* TlBa2IrNb2O9 (space group R-3m): r2SCAN E_form -2.45 eV atom⁻¹